Computed values

With r²SCAN+rVV10, we obtain for Y7BiSe5 (Cmcm) a states at the Fermi level of 0.50 per eV per atom.
Calculations on SrNiRhP2 (I-4m2) with DFT (r2SCAN) yield a plasma frequency of 4.49 eV, a rms Fermi velocity of 4.35 ×10⁵ m/s, a resistivity times mean free path of 11.4 ×10⁻¹⁶ Ω m², a lowest plasma frequency of 3.26 eV, a highest plasma frequency of 5.00 eV and a resistivity times mean free path along best axis of 8.91 ×10⁻¹⁶ Ω m².
Calculations on PtIn6Ge2 (P-62m) with DFT (r2SCAN) yield a mean Bader basin volume (Pt) of 24.6 Å³, a mean Bader basin volume (In) of 21.7 Å³ and a mean Bader basin volume (Ge) of 24.2 Å³.
With DFT (r2SCAN), we obtain for Sr2AuGe2Si (Fmmm) (remark: metallic, and in good metals electrons carry most of the heat) a bulk over shear modulus of 1.37, a longitudinal sound speed of 4.48 km/s, a transverse sound speed of 2.72 km/s, a mean sound speed of 3.01 km/s, a Debye temperature of 308 K and a minimum lattice thermal conductivity of 0.65 W/(m K).